Simulation summary

At the r2SCAN+rVV10 level, CF2 adsorbed on low-quartz SiO2(10-10) with 7.6 vicinal silanols per nm² (coverage 0.76 per nm², intact) (remark: at best metastable, as a reacted form is lower in r2SCAN+rVV10) shows a shortest C_ads–H_surf bond distance of 1.77 Å and a largest change in C-F bond length on adsorption of -0.011 Å.